Calculated properties

AsP2SeY4 (No. 10), Te at the Se position, on 1 of 4 sublattice sites by HSE06 hybrid DFT -> density of states within about 0.4 eV of the Fermi energy 0.203 states/eV per atom
ordered Sr0.25Ca0.75Pd (No. 123), neutral native Ca interstitial, 32-atom supercell by optPBE-vdW -> density of states within about 0.4 eV of the Fermi energy 0.345 states/eV per atom